1. a single Mo adatom on Ti(0001) under 1.5% of biaxial tension: transition-state theory on PBEsol (remark: not checked against measurements; functionals disagree on its spin; the prefactor is assumed, and may be tenfold off) per-path rate constant for adatom exchange with a surface atom at 25 °C 1.1e+06 s⁻¹, per-path rate constant for adatom exchange with a surface atom at 100 °C 1.9e+07 s⁻¹, per-path rate constant for adatom exchange with a surface atom at 250 °C 5.1e+08 s⁻¹, per-path rate constant for adatom exchange with a surface atom at 400 °C 3.2e+09 s⁻¹
2. amorphous InGaZnO_x (In/Ga/Zn molar ratio 1/3/2), O atom (neighbours Ga at 1.80 Å (which has 4 O), Zn at 1.96 Å (4 O), Zn at 2.00 Å (4 O)), quenched sample no. 4, free of defects, convolved with a 1 eV broadening function, energies calibrated on the observed peak of ZnO: r2SCAN with a full core hole (remark: not checked against measurements; a learned potential made the glass) O K-edge σ_abs at peak 1 of 4 1.14 Mb, O K-edge XANES peak height (absolute cross section, 2nd of 4 peaks) 0.45 Mb, O K-edge XAS peak height (absolute cross section, 3rd of 4 peaks) 0.52 Mb, O K-edge NEXAFS peak height (absolute cross section, 4th of 4 peaks) 0.37 Mb
3. gas-phase dissociative electron attachment e⁻ + Ti(NH2)(NMe2)2 → Ti(NH2)(NMe2) + NMe2⁻: r2SCAN-D4//ωB97X-D3(BJ) (remark: not checked against measurements; a structure keeps a stray imaginary mode) minimum energy thermochemically required for the reaction at 0 K 3.04 eV
4. amorphous InGaZnO_x (In/Ga/Zn molar ratio 1/2/1), In atom (bonded to 5 O; to 6 O without the defect; 3.79 Å from the defect) at an O vacancy (charge 0; the missing O was bonded to 3 In and 1 Ga; nearest metals In at 1.3 Å, Ga at 2.0 Å, In at 2.4 Å, In at 2.5 Å and Zn at 3.1 Å): DFT-r2SCAN (remark: not checked against measurements; a learned potential made the glass; with the core hole its sign may differ) ΔE_B(In 1s, initial state) with respect to the pristine-film In average 0.17 eV, initial-state In 1s core-level shift (CLS) from the same atom's binding energy in the pristine structure -0.12 eV
5. gaseous ZnMe2(py), name: dimethyl(pyridine)zinc: ωB97X-D3(BJ) center–ligand internuclear distance R(Zn–C) 1.975 Å, d(Zn–N) 2.284 Å, C-Zn-C bond angle 158 deg, C-Zn-N bond angle 101 deg
6. magnesium-doped Hf0.5Zr0.5O2 in the polar Pca2_1 phase, Mg on 3.12% of cation sites with compensating V_O on 1.56% of O sites, (111) thin film under +3% epitaxial strain, equal biaxial, one Zr16Hf15MgO63 SQS supercell, single-domain, Cartesian 1 along the longest lattice vector of the polar cell, 3 along +P with fluorite as the zero of polarization: DFT (LDA) (remark: not checked against measurements) effective piezoelectric coefficient d33,f of a clamped film along the film normal 4.28 pm/V
7. gas-phase dissociation EtCp⁻ → C5H4 (SMILES [C]1C=CC=C1) + C2H5⁻, parent molecule: ethylcyclopentadienyl radical: ωB97M-V//ωB97X-D3(BJ) (remark: not checked against measurements) energy of dissociation at 0 K 6.36 eV
8. decomposition of surface-bound HCOOH to surface-bound CHOH and O on Mo(110) with 5.3 coadsorbed Cl atoms per nm², supercell area of 1.12 nm²: RPBE//rev-vdW-DF2 (remark: the layer rearranges into a higher form than its reference, and a lower one may exist; the barrier may be too high, as the path starts above the reactants' lowest state) activation energy from the adsorbed reactant 0.21 eV
9. LaNiSn2 (space group Cmcm), crystal structure from r2SCAN, cell edges a, c, b in order of increasing length: HSE06 + Boltzmann transport with a constant mean free path (remark: the same calculation in r2SCAN missed its lab check) ordinary Hall coefficient R_0 at 295 K in a weak field parallel to a (negative for electron-like carriers) 7.11 ×10⁻¹⁰ m³/C, low-field Hall coefficient R_0 for H ∥ b at T = 295 K 2.15 ×10⁻¹⁰ m³/C, R_H (ordinary, B → 0, B ∥ c, T = 295 K, negative if electron-like) 0.823 ×10⁻¹⁰ m³/C, directional mean of the ordinary Hall coefficient for ω_cτ ≪ 1 at 295 K (R_H < 0 for electrons) 3.36 ×10⁻¹⁰ m³/C
10. OH-terminated α-cristobalite SiO2(101) bearing 4.9 single Si–OH groups per square nanometer, Cl atom (in Cl3H2HfO3Zr; bonded to Hf; accepting an H bond from O; one of 3 alike) of the adsorbed product of the step Zr-O-H* + HfCl4 → Zr-O-HfCl3* + HCl (earlier: ZrCl4 binds at O-H and loses Cl as HCl, then H2O replaces the grafted group's Cl with OH, releasing HCl (three times)), areal coverage of 0.61 per square nanometer: r2SCAN ΔSCF on r2SCAN+rVV10 geometries (remark: not checked against measurements; the product may have lower forms) Cl 2p3/2 core-level shift (CLS) from the line of Cl bound to Hf in gas-phase HfCl4 -1.41 eV, initial-state term of ΔE_B(Cl 2p3/2) relative to Cl attached to Hf in HfCl4 gas -0.74 eV, Cl 2p3/2 core-level shift minus its initial-state part, relative to Cl bonded to Hf in gas-phase HfCl4 -0.67 eV
11. a-Si3N4 with an areal density of 4.3 per nm² for NH2 and 4.3 per nm² for NH, reaction Ru(dmbd)(CO)3 → Ru(dmbd)(CO)2* + CO (Ru(dmbd)(CO)3 = tricarbonyl(2,3-dimethylbutadiene)ruthenium) at a full inhibitor layer of butanal (bound by butanal → C4H8O*; 0.9 per nm²), lateral cell area 1.16 nm², under 10 Pa of gas: transition-state theory on ωB97M-V//r2SCAN+rVV10 (remark: not checked against measurements; a spectator ligand has slipped on or left its metal; from a constrained structure, not a true saddle; its edge-sharing tetrahedra may be unusually reactive; one patch of a glass that a learned potential made; the constraint may raise the top; the slab has a lower form; the true top may be higher; with estimated vibrations) log₁₀ of the net reaction rate per surface site (s⁻¹) at 150 °C, side reactions ignored -12.9, log₁₀ of the net reaction rate per surface site (s⁻¹) at 250 °C, side reactions ignored -10.3, log₁₀ of the net reaction rate per surface site (s⁻¹) at 350 °C, side reactions ignored -8.6
12. Si at the Ru(0001)/N-terminated wurtzite AlN(000-1) coincidence interface, substituting on the most open Ru site, one solute atom per 0.76 nm², matched at 4:3 surface cells, rotated by 30°, AlN strained by 0.5% and 0.5%: DFT-r2SCAN (remark: not checked against measurements; an idealized interface, with no sites tried inside the AlN) ΔE_seg (bulk Ru substitutional reference, negative = exothermic segregation) -0.83 eV
13. single Pb atom on freestanding graphene with a double vacancy: rev-vdW-DF2 on r2SCAN+rVV10 geometries (remark: not checked against measurements; the highest hop lies on one face, not in the crossing; leaving the opening costs more) energy barrier for passing through the monolayer from its lowest-energy site 1.07 eV
14. bare RuAl(110), O atom (bonded to C, and to Ru of the surface; one of 3 alike) of intact adsorbed tricarbonyl(2,3-dimethylbutadiene)ruthenium, coverage 1.00 per nm²: r2SCAN on r2SCAN+rVV10 geometries (remark: at best metastable, as a reacted form is lower) ground-state Bader charge of O -1.14 e, O Bader charge (core-hole state, incl. hole charge) -0.76 e, change in adsorbate Bader electron population from the ground state to the core-hole state (overestimates electron transfer) 0.87, max–min spread in initial-state O 1s chemical shifts among like atoms 0.07 eV
15. rock-salt phase of GaN containing 8.33 at.% Mg (cation basis) and 8.33 at.% O (anion basis), fully relaxed Ga44Mg4N44O4 supercell, one special quasi-random structure: DFT-r2SCAN (remark: not checked against measurements) lattice parameter a 4.225 Å
16. cyclo[CCCHCHCH](a) → CCHCHCHC(a) step on an Al3Sc(111) slab with mixed Al–Sc termination: harmonic transition-state theory on r2SCAN+rVV10//rev-vdW-DF2 (remark: the same calculation in rev-vdW-DF2 missed its lab check on barriers) log10 of the forward rate constant in s⁻¹ at 200 °C 1.5, log10 of the forward rate constant in s⁻¹ at 300 °C 3.6, log10 of the forward rate constant in s⁻¹ at 400 °C 5.2, log10 of the reverse rate constant in s⁻¹ at 300 °C 9.7
17. MoSi2 (space group I4/mmm), Ti_Mo center: LAK + defect scattering theory (remark: not checked against measurements; only the initial slope, as a whole at.% may add far less; may not be converged with the cell's size) isotropic average of the dilute-limit defect resistivity per at.% 102 μΩ cm per at.%
18. Ga-Zn-O in the amorphous phase (Ga:Zn at. ratio 5:1), Ga atom (bonded to 5 O; 2.79 Å from the defect) at interstitial H (charge +1; as a hydroxyl; nearest metals Ga at 2.4 Å, Ga at 2.6 Å, Ga at 2.6 Å, Ga at 2.8 Å and Ga at 3.4 Å): DFT-r2SCAN (remark: not checked against measurements; a learned potential made the glass; includes a lasting rearrangement of the glass; without the cell's charged background, about 0.2 eV higher per unit of positive charge; with the core hole its sign may differ) ΔE_B(Ga 1s, initial state) with respect to the pristine-film Ga average -0.43 eV, initial-state Ga 1s core-level shift (CLS) from the same atom's binding energy in the pristine structure -0.05 eV
19. SiI4 on a Si(100)-(2×1) slab whose dimer atoms each carry one H, molecularly adsorbed at 0.85 per nm²: RPBE-D3//r2SCAN+rVV10 (remark: not checked against measurements) adsorption energy, negative when adsorption is favourable -0.50 eV
20. inward diffusion of F at the Si-terminated C54-TiSi2(111) surface, axes a < b < c, the most weakly bound atom of an adsorbed layer of 10.3 F atoms/nm² (7 per cell), with the others left on the surface, from its most stable site on the surface to that up to 2.15 Å deep: BEEF-vdW on rescaled rev-vdW-DF2 geometries (remark: not checked against measurements; the clean surface is partly reconstructed; the layer reconstructs the surface, and other reconstructions may be lower; a whole plane shifted sideways, so it may depend on the slab's size; the saddle leads to a state with a displaced host atom) overall barrier height excluding zero-point energy 4.28 eV
21. Ru monomer on a monolayer of Pt strained pseudomorphically to Ir(111): transition-state theory on PBEsol with r2SCAN+rVV10's prefactor (remark: not checked against measurements; the added element's arrangement is assumed; only a scale, as the barrier is under 3 kT) site-to-site jump frequency per path along the easiest direction at 400 °C 9.9e+10 s⁻¹
22. a-Al2O3 with an OH site density of 7.2 sites/nm², MoO2Cl2 adsorbed on a full inhibitor layer of CF3COOH (bound by CF3COOH + OH* → C2O2F3* + H2O; 3.6 per nm²), less one molecule per cell,, surface cell area 1.11 nm²: ωB97M-V//r2SCAN+rVV10 (remark: not checked against measurements; one patch of a glass that a learned potential made; the slab has a lower form) adsorption energy of the intact molecule, negative when bound -1.13 eV
23. gaseous Al(tBu), name: (tert-butyl)aluminium: CCSD(T)//ωB97X-D3(BJ) IE_v 7.34 eV, adiabatic IP 7.11 eV
24. amorphous In2O3 with one added Ga atom, defect charge +3, ensemble average over cells: PBEsol on r2SCAN geometries (remark: not checked against measurements; a learned potential made the glass) ΔE‡ for 10 Å migration from the lowest-energy site 2.38 eV